First-principles data

compound & symmetry & case & method & remark & defect formation energy E^f for a mid-gap Fermi level [eV] \\
\hline
BaPd(PO$_4$)$_2$ & C2/m & barium-site potassium (K$_\text{Ba}$), in equilibrium with the competing phases the host would decompose into & r2SCAN with HSE06 band edges & further charges may be stable & 0.37 \\
sodium lutetium sulfide & R$\bar{3}$m & lutetium-site nickel (Ni$_\text{Lu}$), at the chemical potential limit most favorable to the defect & r2SCAN with HSE06 band edges & - & 0.56 \\
ordered Mg$_{0.25}$Hg$_{0.25}$Zn$_{0.5}$Se & I$\bar{4}$2m & zinc-site aluminum (Al$_\text{Zn}$), at the chemical potential limit most favorable to the defect & r2SCAN+rVV10 with HSE06 band edges & - & -0.05 \\
ordered Mg$_{0.25}$Zn$_{0.75}$Se & P$\bar{4}$3m & selenium-site fluorine (F$_\text{Se}$), at the chemical potential limit most favorable to the defect & r2SCAN with HSE06 band edges & - & 1.57 \\
molybdenum trioxide & Pna2$_1$ & interstitial hydrogen atom (H$_\text{i}$), at the chemical potential limit most favorable to the defect & r2SCAN with HSE06 band edges & further charges may be stable & -0.63 \\
InSbSe & Cm & selenium-site bromine (Br$_\text{Se}$), 2a (0.89, 0, 0.22), allowed μ$_i$ giving the lowest defect ΔH$_f$ & r2SCAN+rVV10 with HSE06 band edges & - & 0.62 \\
Zn(NH3)CO3 & Pna21 & N vacancy, in equilibrium with the phases into which the crystal would decompose & r2SCAN+rVV10 with HSE06 band edges & - & 3.14 \\
HgCd$_2$Te$_3$ (mercury cadmium telluride) & Cmc2$_1$ & cadmium-site indium (In$_\text{Cd}$), at the chemical potential limit most favorable to the defect & r2SCAN+rVV10 with HSE06 band edges & - & 0.01 \\
ZnAs2O4 & P21/c & interstitial H, in the growth that favours it most & r2SCAN+rVV10 with HSE06 band edges & further charges may be stable & 1.01 \\
Cd3BeS4 & P-43m & Cd vacancy, in the growth that favours it most & r2SCAN with HSE06 band edges & further charges may be stable & 1.84 \\
ordered Ba$_{0.5}$Ca$_{0.5}$Te$_2$ & P4/nbm & tellurium-site bromine (Br$_\text{Te}$), at the chemical potential limit most favorable to the defect & r2SCAN+rVV10 with HSE06 band edges & - & 0.90 \\
ScSb3Te6 & R-3m & Zr on Sc's site, in the growth that favours it most & r2SCAN+rVV10 with HSE06 band edges & further charges may be stable & 0.53 \\
CuAu-type copper indium sulfide & - & sulfur interstitial (S$_\text{i}$), at the chemical potential limit most favorable to the defect & r2SCAN with HSE06 band edges & further charges may be stable & 1.78 \\
α-zinc metaphosphate & - & oxygen interstitial (O$_\text{i}$), at the chemical potential limit most favorable to the defect & r2SCAN with HSE06 band edges & further charges may be stable & 3.29 \\
Heusler Fe$_2$TiSi & - & silicon-site carbon (C$_\text{Si}$), at the chemical potential limit most favorable to the defect & r2SCAN with HSE06 band edges & - & 4.93 \\
SrYF$_5$ (strontium yttrium fluoride) & C2/c & fluorine interstitial (F$_\text{i}$), at the chemical potential limit most favorable to the defect & r2SCAN with HSE06 band edges & - & -0.51 \\
wurtzite cadmium selenide & - & cadmium-site lithium (Li$_\text{Cd}$), at the chemical potential limit most favorable to the defect & r2SCAN+rVV10 with HSE06 band edges & - & 0.37 \\
Na$_{14}$Mg$_2$Te$_9$ (sodium magnesium telluride) & P$\bar{3}$ & sodium interstitial (Na$_\text{i}$), at the chemical potential limit most favorable to the defect & r2SCAN+rVV10 with HSE06 band edges & - & -0.37 \\
SrMg$_2$As$_2$ (strontium magnesium arsenide) & P$\bar{3}$m1 & strontium-on-magnesium antisite (Sr$_\text{Mg}$), at the chemical potential limit most favorable to the defect & r2SCAN+rVV10 with HSE06 band edges & - & 1.07 \\
Ba$_3$Si$_4$P$_6$ & P2$_1$/m & phosphorus-site selenium (Se$_\text{P}$), Wyckoff 2e, fractional coordinates (0.1, 0.25, 0.41), defect formation energy minimized over allowed chemical potentials & r2SCAN with HSE06 band edges & - & 0.93 \\
Ba3Lu4O9 & R32 & Lu on Ba's site, site 3a at 0 0 0, in the growth that favours it most & r2SCAN with HSE06 band edges & The perfect crystal gains by a distortion that a defect or a carrier set off in another calculation, so it is probably unstable at 0 K, and these numbers are for the undistorted form; From another starting structure this defect rearranged the whole cell, so a lower form exists, its energies are upper limits, and its levels may be wrong & 0.53 \\
BeZnSi$_2$P$_4$ & I$\bar{4}$ & zinc-site lithium (Li$_\text{Zn}$), at the chemical potential limit most favorable to the defect & r2SCAN with HSE06 band edges & - & 0.67 \\
Rb$_2$AgAs$_3$Se$_6$ & P2$_1$/c & arsenic-site germanium (Ge$_\text{As}$), Wyckoff 4e, fractional coordinates (0.34, 0.54, 0.37), defect formation energy minimized over allowed chemical potentials & r2SCAN+rVV10 with HSE06 band edges & - & 0.58 \\
CsTbZnSe$_3$ (cesium terbium zinc selenide) & Cmcm & terbium-on-zinc antisite (Tb$_\text{Zn}$), at the chemical potential limit most favorable to the defect & r2SCAN+rVV10 with HSE06 band edges & further charges may be stable & 1.57 \\